With r2SCAN, we obtain for Cu diffusion along the Σ9 (221)[1-10] symmetric tilt grain boundary in fcc Al (remark: this method missed its lab check) a segregation energy from its most stable site in bulk Al (negative if bound) of -0.35 eV.